DFT results

| Compound | Symmetry | System | experiment | Theory | Result |
|---|---|---|---|---|---|
| gallium aluminum antimonide Ga5AlSb6 | P1, no. 1 | point defect In_Ga (site 5 of 5), 1 in every 10 substituted | - | DFT (PBE) | calculated HOMO-LUMO energy gap ΔEHL 0.025 eV |
| magnesium zinc selenide MgZnSe2 | - | (11-20)-cut slab, thickness ≈ 8 Å, Te substituted for the outermost Se | - | HSE06@PBE | ionization energy 6.55 eV |
| MoNb2CN2 | P-6m2, no. 187 | - | - | DFT (PBE) | elastic tensor component C33 711.0 GPa; elastic tensor component C44 185.1 GPa; polycrystalline Poisson's ratio ν (Hill average) 0.243; longitudinal wave velocity of the polycrystalline aggregate 8.303 km s⁻¹; polycrystalline transverse sound velocity 4.838 km s⁻¹; ΘD (elastic) 721.9 K |
| dhcp K | - | (10-10) face, 4.1 Å slab | K (Im-3m): work function 2.25 eV (approximate, photoelectric threshold) | DFT (r2SCAN) | electron work function 2.32 eV |